clean amorphous InGaZnO₄, surface O atom (bonded to 2 Zn, and to Si of the adsorbate; 0.6 Å below the adsorbate-free surface's top heavy atom) beside reacted Si(OEt)4 (split into C6H15O3Si (on O and Zn) and C2H5O (on Zn)), adsorbate coverage of 0.86 per nm² by HSE06 ΔSCF on r2SCAN+rVV10 geometries (remark: its lab check passed, but had no case like this; one small patch, and a learned potential made the glass; other products may be lower) -> BE(O 1s) relative to E_vac of the surface prior to adsorption (single-line experimental calibration) 537.38 eV, O 1s relative binding energy (substrate line set to zero) 1.34 eV